r²SCAN+rVV10 gives Cs3AuTe2 (R-3c) a net magnetic moment of 0.00 μB per atom.

r2SCAN gives cubic V₂H (divanadium hydride) (Pn3̄m) a net magnetic moment of 0.00 μB per atom.

r²SCAN+rVV10 predicts that B20 AlPd has a net magnetic moment of 0.00 μB per atom.

r²SCAN+rVV10 predicts that tetragonal AlScRb₂As₄ (P4₂/m) has a net magnetic moment of 0.00 μB per atom.

r2SCAN gives orthorhombic NbTiNdO₆ (Pna2₁) (remark: 4f moments left out) a net magnetic moment of 0.00 μB per atom.

optB86b-vdW gives alpha-LiFeO2-type lithium indium oxide a net magnetic moment of 0.00 μB per atom.

r2SCAN predicts that orthorhombic Ga₃S₄ (Pnnm) has a net magnetic moment of 0.00 μB per atom.

r²SCAN+rVV10 gives orthorhombic Pd₂Nb (Immm) a net magnetic moment of 0.00 μB per atom.

r²SCAN+rVV10 gives NaZnSb (P63mc) a net magnetic moment of 0.00 μB per atom.

r²SCAN+rVV10 predicts that monoclinic InCd₃Rb₂As₄ (Cm) has a net magnetic moment of 0.00 μB per atom.

r²SCAN+rVV10 predicts that orthorhombic ZrIn₂OF₄ (Pnma) has a net magnetic moment of 0.00 μB per atom.

r2SCAN predicts that AgAlTi2S6 (P-31m) has a net magnetic moment of 0.00 μB per atom.